DFT results

According to r²SCAN, a Ga atom (bonded to 4 O; 3.48 Å from the defect) at an O vacancy holding one H (charge +1; as H on metal; the missing O was bonded to 1 In and 2 Ga; nearest metals Ga at 1.6 Å, Ga at 2.0 Å, In at 2.5 Å, Ga at 3.3 Å and Ga at 3.6 Å) in amorphous In-Ga-O with In:Ga = 1:5 (remark: such values missed their lab check; a learned potential made the glass) has a gallium-71 quadrupolar coupling C_Q of -14.6 MHz and an EFG tensor asymmetry of 0.75. According to PBEsol at r2SCAN's lattice, N on O's site next to N on O's site in beta-Ga2O3 (C2/m) (charge +2, at a 3-fold site of O, Ci symmetry, local vibrational mode: the only one, mainly a stretch of N-N) (remark: its lab check passed, but had no case like this) has a mode frequency (harmonic) of 1542 cm-1. At the LAK on r2SCAN geometries level, a Zn atom (bonded to 4 O; 2.03 Å from the defect) at an O vacancy (charge +2; the missing O was bonded to 1 Ga and 3 Zn; nearest metals Zn at 2.0 Å, Zn at 2.1 Å, Zn at 2.1 Å, Ga at 2.5 Å and Zn at 3.2 Å) in a-In–Ga–Zn–O with cation ratio In:Ga:Zn = 1:3:6 (remark: such values missed their lab check; a learned potential made the glass) shows a ⁶⁷Zn NMR quadrupolar coupling parameter C_Q of 20.6 MHz. According to r²SCAN, an O atom (of a hydroxyl; neighbours Zn at 1.99 Å (which has 4 O), Zn at 2.13 Å (4 O), Zn at 2.16 Å (5 O); H at 0.987 Å; 0.99 Å from the defect) at interstitial H (charge +1; as a hydroxyl; nearest metals Zn at 2.3 Å, Zn at 2.5 Å, Zn at 2.5 Å, Zn at 2.6 Å and Ga at 2.8 Å) in a-In–Ga–Zn–O with cation ratio In:Ga:Zn = 2:1:3 (remark: not checked against measurements; a learned potential made the glass; without the cell's charged background, about 0.2 eV higher per unit of positive charge; with the core hole its sign may differ) has an initial-state O 1s core-level binding energy shift relative to the O average in the defect-free film of 0.89 eV and an initial-state O 1s core-level binding energy shift relative to the same atom in the defect-free structure of 1.15 eV. At the rev-vdW-DF2 level, CCHNH adsorbed on the Co/Si-terminated CoSi$_{2}$(110) surface (remark: this method missed its lab check) shows an energy of formation from CH$_{4}$(g), NH$_{3}$(g) and H$_{2}$(g) of 2.49 eV. At the r2SCAN+rVV10 level, one Mo atom on free-standing monolayer 1T-SnS2 with one S vacancy in the upper face (at the transition state for passing through) shows an out-of-plane position relative to the sheet centre plane of 1.06 Å and a Hirshfeld magnetic moment of Mo of 1.89 Bohr magnetons. At the PBEsol on HSE06 geometries level, substitutional Pt on the Zr site in monoclinic zirconia (P2$_{1}$/c, No. 14) (charge +1, spin 1/2, about C1 symmetry, nucleus: O with 3 Zr at 2.03 to 2.18 Å, 3.01 Å from the atom with the most spin) shows an isotropic hyperfine parameter a for ¹⁷O of -1.49 MHz, an axial component of the ¹⁷O hyperfine tensor, (A∥ − A$_{iso}$)/2 of -3.18 MHz, an oxygen-17 quadrupole coupling constant (QCC) of -0.84 MHz and a Voronoi spin population of the atom of 0.020 electrons. According to PBEsol + dilute-defect thermodynamics, Al$_{3}$Hf (I4/mmm, No. 139) (D0_22 structure, 0.2 at.% excess Hf) (remark: the same calculation in r2SCAN missed its lab check on diffusion in compounds) has a total effective activation energy (vacancy formation plus migration) for diffusion perpendicular to the c axis by Al vacancies at 300 °C of 3.04 eV, a total effective activation energy (vacancy formation plus migration) for diffusion perpendicular to the c axis by Hf vacancies at 300 °C of 5.50 eV, an apparent basal-plane diffusion activation energy at 300 °C, Al antisite–vacancy complex mechanism, formation plus migration of 8.36 eV, an apparent basal-plane diffusion activation energy at 300 °C, Hf antisite–vacancy complex mechanism, formation plus migration of 3.09 eV, a Q$_{2V}$,eff (⟂ c, 300 °C), E$_{f}$,2V + E$_{m}$,2V of 5.70 eV and a Q$_{eff}$ (E$_{f}$ + E$_{m}$) for diffusion via Al interstitials, ⊥ c, 300 °C of 2.46 eV. At the transition-state theory with Eckart tunneling on ωB97M-V//ωB97X-D3(BJ) level, the gas-phase protolysis SiCl(CH3)(OCH3)2 + CH3OH → SiCl(OCH3)3 + CH4 (remark: this method missed its lab check on rates) shows a log10 of the fraction of collisions leading to reaction at 100 °C (high-pressure limit) of -27.6, a log10 of the fraction of collisions leading to reaction at 200 °C (high-pressure limit) of -23.2, a log10 of the fraction of collisions leading to reaction at 300 °C (high-pressure limit) of -20.3 and a log10 of the fraction of collisions leading to reaction at 400 °C (high-pressure limit) of -18.1. At the LAK ΔSCF on r2SCAN geometries level, an N atom (bonded to 6 Ta at 2.17 to 2.29 Å; bonded to the added Ta; in the electrode's outer plane) at Ta on Al's site (2.4 Å into the amorphous Al2O3 from the electrode's outer plane) in a stack of TaN(001)/a-Al$_{2}$O$_{3}$/TaN(001) (+4.8 O/nm²) (remark: atoms' shifts narrowly missed their lab check; one small model of the interface; the stack has a lower, rebuilt form) shows a ΔE$_{B}$(N 1s) relative to the same atom in the defect-free system of -0.26 eV. According to B3LYP-D4/C-PCM, the first transition state in the aqueous cleavage of the Si-N bond of SiF3-N(CH3)2 (a cluster model of SiCN) by H3PO4 (3 further explicit waters, etchant at 1 mol/L, associative path; at this point: Si-O forms and 4 H transfers) has a d(Si–N) for the bond to the leaving group of 1.743 Å, an imaginary frequency magnitude of 870 cm-1, a silicon–oxygen separation along the forming bond of 2.814 Å and an angle between the incoming and leaving groups at the reaction center of 78 °. According to r²SCAN, an extra Pd atom in amorphous Ru46W28N26 (relaxed from the largest voids, mean over sites) (remark: not checked against measurements; a learned potential made the glass; the glass settled further at some sites) has an incorporation energy with respect to bulk Pd of 0.48 eV. At the r²SCAN level, an O atom (bonded to 1 In and 3 Zn; 3.01 Å from the defect) at interstitial H (charge -1; as H on metal; nearest metals Zn at 1.6 Å, Zn at 1.7 Å, In at 2.9 Å, In at 2.9 Å and Zn at 3.0 Å) in a-In–Ga–Zn–O with cation ratio In:Ga:Zn = 1:1:4 (remark: such values missed their lab check; a learned potential made the glass; usually not the lowest form at this charge) shows a ¹⁷O quadrupole coupling C_Q (eQV_zz/h) of -2.05 MHz and an EFG tensor asymmetry of 0.83. According to rev-vdW-DF2//r2SCAN+rVV10, the removal of one surface atom as WF4(g) on tungsten (100) surface, bare before adsorption, with 7.5 × 10¹⁴ F atoms/cm² adsorbed (surface unit cell of 0.80 nm²) (remark: not checked against measurements; an upper bound; r2SCAN+rVV10's magnetism here may be an artefact) has an energy cost of removal at the easiest site found, with any ligands abstracted from the surface of 7.48 eV. According to r2SCAN with semicore states, an In atom (bonded to 6 O at 2.04 to 2.35 Å) (the higher in coupling of 2 such) in a-In–Ga–Zn–O with cation ratio In:Ga:Zn = 3:2:1 (quenched structure 5, no defects) (remark: such values missed their lab check, which had only other elements; a learned potential made the glass) has a ¹¹⁵In quadrupolar coupling constant C_Q of 297 MHz. According to PBEsol on r2SCAN+rVV10 geometries, a shorted capacitor of polar (Pca21) HfO2 (111) between Ru(0001) electrodes (6 cation planes thick, hcp Ru strained to fit the film, abrupt single-domain model, polarization counted from cubic fluorite, with 1/2 O added for each outermost cation at its top interface) (remark: not checked against measurements; such voltages were far off in lab checks, mostly with the wrong sign) has a built-in potential V$_{bi}$ (n-type Schottky barrier at the top electrode minus that at the bottom, at D = 0) of 0.38 V.